Computed values

- NaSmRhTaO6 [P21/m]: HSE (remark: 4f levels left out) calculated minimum direct energy gap 2.51 eV
- CsMg5Ge2Sb [P42/mnm, tetragonal]: HSE calculated minimum direct energy gap 0.22 eV, calculated fundamental gap including spin–orbit effects 0.18 eV, volumetric mass density 3.42 g/cc, energy above the convex hull of competing phases 123 meV/atom
- In2Se3 [P63mc]: HSE calculated minimum direct energy gap 1.12 eV, calculated fundamental gap including spin–orbit effects 0.63 eV; vs experiment: In2Se3 (phase not stated): smallest direct gap 1.42 eV (direct), band gap 1.3 eV
- metaboric acid [P21, monoclinic]: r²SCAN calculated minimum direct energy gap 7.53 eV